Simulation summary

amorphous Ga-Zn oxide (Ga:Zn = 1:2), Zn atom (bonded to 4 O at 1.84 to 2.14 Å), defect-free, quenched sample 7
functional: LAK on r2SCAN geometries
remark: such values missed their lab check; a learned potential made the glass; the sign means little, as η is near 1
⁶⁷Zn NMR quadrupolar coupling parameter C_Q: 26.8 MHz

gallium zinc oxide (amorphous, 1 Ga per 5 Zn), Zn atom (bonded to 5 O; to 4 O without the defect; 3.35 Å from the defect) at an O vacancy (charge +2; the missing O was bonded to 4 Zn; nearest metals Zn at 1.6 Å, Zn at 1.9 Å, Zn at 2.2 Å, Zn at 2.5 Å and Zn at 3.1 Å)
functional: r2SCAN meta-GGA
remark: such values missed their lab check; a learned potential made the glass; includes a lasting rearrangement of the glass; the sign means little, as η is near 1
⁶⁷Zn NMR quadrupolar coupling parameter C_Q: 19.9 MHz
η (EFG): 0.93

amorphous mixed oxide of indium, gallium and zinc in the atomic proportions 2:1:3, Zn atom (bonded to 3 O; to 4 O without the defect; 2.72 Å from the defect) at an O vacancy (charge +2; the missing O was bonded to 2 In and 2 Zn; nearest metals In at 2.3 Å, In at 2.6 Å, Zn at 2.7 Å, Zn at 3.0 Å and Zn at 3.1 Å)
functional: LAK on r2SCAN geometries
remark: such values missed their lab check; a learned potential made the glass
⁶⁷Zn NMR quadrupolar coupling parameter C_Q: 51.1 MHz

indium zinc oxide (amorphous, 1 In per 2 Zn), Zn atom (bonded to 4 O; 3.60 Å from the defect) at an O vacancy (charge +2; the missing O was bonded to 2 In and 2 Zn; nearest metals Zn at 2.2 Å, In at 2.5 Å, Zn at 2.6 Å, In at 2.6 Å and Zn at 3.3 Å)
functional: LAK on r2SCAN geometries
remark: such values missed their lab check; a learned potential made the glass
⁶⁷Zn NMR quadrupolar coupling parameter C_Q: 26.2 MHz

indium zinc oxide (amorphous, 1 In per 5 Zn), Zn atom (bonded to 4 O; 3.81 Å from the defect) at an O vacancy holding one H (charge +1; as H on metal; the missing O was bonded to 2 In and 1 Zn; nearest metals Zn at 2.0 Å, In at 2.1 Å, In at 2.5 Å, Zn at 2.8 Å and Zn at 3.2 Å)
functional: r2SCAN meta-GGA
remark: such values missed their lab check; a learned potential made the glass; the sign means little, as η is near 1
⁶⁷Zn NMR quadrupolar coupling parameter C_Q: -24.5 MHz
η (EFG): 0.96

gallium zinc oxide (amorphous, 2 Ga per 1 Zn), Zn atom (bonded to 4 O; 2.93 Å from the defect) at an O vacancy (charge +2; the missing O was bonded to 3 Ga; nearest metals Ga at 2.1 Å, Ga at 2.1 Å, Ga at 2.6 Å, Ga at 2.8 Å and Zn at 2.9 Å)
functional: LAK on r2SCAN geometries
remark: such values missed their lab check; a learned potential made the glass
⁶⁷Zn NMR quadrupolar coupling parameter C_Q: 25.1 MHz

indium zinc oxide (amorphous, 1 In per 3 Zn), Zn atom (bonded to 4 O; 2.50 Å from the defect) at interstitial H (charge -1; as a hydroxyl; nearest metals Zn at 2.2 Å, Zn at 2.4 Å, Zn at 2.5 Å, Zn at 2.5 Å and Zn at 2.6 Å)
functional: r2SCAN meta-GGA
remark: such values missed their lab check; a learned potential made the glass; it may ionize in a larger cell; metals trap two of the electrons, and in HSE06 such forms are almost never as stable as charge +1; the sign means little, as η is near 1
⁶⁷Zn NMR quadrupolar coupling parameter C_Q: -17.7 MHz
η (EFG): 0.98